| compound | space group | system | theory | result |
|---|---|---|---|---|
| Y6Ag4AlGa | C2/m, no. 12 | +1.6% (010) biaxial strain | r2SCAN meta-GGA | longest distance from Y to its first shell of neighbours 3.766 Å; strain normal to the (010) plane -1.458 % |
| Y4Co2Sn5 | C2/m | -1% biaxial strain in the (010) plane | r2SCAN meta-GGA | longest distance from Y to its first shell of neighbours 3.906 Å; strain normal to the (010) plane 0.812 % |
| YLuCl2Br4 | C2, no. 5 | +1.5% (001) biaxial strain | HSE06+D3 | longest distance from Y to its first shell of neighbours 2.804 Å; strain normal to the (001) plane -0.492 % |
| Y6C2N | C2/m, no. 12 | +3% (010) biaxial strain | r2SCAN meta-GGA | longest distance from Y to its first shell of neighbours 2.590 Å; strain normal to the (010) plane -1.163 % |
| La3YSc2O6 | C2/m, no. 12 | uniaxially strained by -0.5% along [001] | r2SCAN meta-GGA | longest distance from Y to its first shell of neighbours 2.138 Å; mean transverse strain 0.183 % |